Computed values

[ωB97M-V/SMD//B3LYP-D4 with no outer waters] [Cr(C₅H₇O₂)(OH)(H₂O)₃]⁺(aq), octahedral, quartet, ligand bound by 2 carbonyl O; ligand, in any protonation state: acetylacetonate: q_IAO(Cr) = 1.51 e, intrinsic atomic orbital charge on the acetylacetonate ligand = -0.41 e, average intrinsic atomic orbital (IAO) charge per coordinated water molecule = 0.16 e, hydroxide ligand IAO charge = -0.57 e, partial charge on the most positive H atom from intrinsic atomic orbital analysis = 0.442 e, electron spin population at the chromium centre = 2.91